the hafnium cobalt boride HfCo₂B₂ in I4/mmm, tetragonal was studied in hybrid DFT (HSE06) (remark: doubtful: it includes the strain energy of another functional's geometry), where its formation energy equals -0.5 eV per atom.
Within DFT (r2SCAN), the tungsten tantalum niobium carbide W₂TaNbC₄ in Pmmm, orthorhombic is found to have a density of states within about 0.2 eV of the Fermi level of 0.399 states/eV per atom.